Computed values

Q: What does rVV10 give for a two-dimensional structure of Na2H6PtO6 (space group P-3) (1L)?
A: The theoretical smallest direct gap is 2.901 eV.

Task: estimate the LDA result for the (11-20) face of ordered Ga0.4Al0.6P0.2As0.8 (space group R3m) (thickness t = 8.0 Å).
Answer: theoretical smallest direct gap 1.444 eV